Simulation summary

We ran HISS on the (001) face of FePSe in P21/c (10.6 Å thick film) and found that its calculated band gap is 1.48 eV. We ran TPSS on Sn12GeSiO16 in P3m1 and found that its calculated widest gap near the Fermi level is 1.876 eV and its calculated gap between filled and empty levels is 1.876 eV. We ran vdW-DF-cx on an As-for-Si substitution (As_Si) in SiN2 in Pa-3 (1 of 8 replaced) (remark: doubtful: it includes the strain energy of another functional's geometry) and found that its substitution energy is 6.13 eV. When TaNb5Ga2N2 in Amm2 is calculated with DFT (r2SCAN), the density is 9.326 g/cm³, the mean distance to the nearest neighbour is 2.266 Å, the lattice constant a is 8.292 Å, the lattice constant b is 3.303 Å, the lattice constant c is 10.57 Å and the mean distance from Ta to its 2 nearest neighbours is 2.117 Å. When a (010) slab of Ag5Cu (thickness ≈ 8 Å, indexed as {11-20} in the underlying hexagonal cell, Au substituted for the outermost Ag) is calculated with BEEF-vdW, the work function is 5.03 eV. We ran rMS-RPBEl on a (110) film of CaP3 (about 11 Å thick, with Sb for the outermost P) and found that its work function is 4.20 eV. When the (100) face of Cr4Ga in I4/m (9.5 Å thick film) is calculated with DFT (PBEsol) (remark: doubtful), the surface energy is 2.91 J/m2. When a Li-for-Sn substitution (Li_Sn) in Pb3SnSe2Te2 in P4mm (1 of 4 replaced) is calculated with r²SCAN+rVV10, the lattice constant a is 4.406 Å, the lattice constant c is 12.81 Å, the mean distance from the doped site to its 6 nearest neighbours is 3.149 Å and the change in volume per atom is -1.369 %.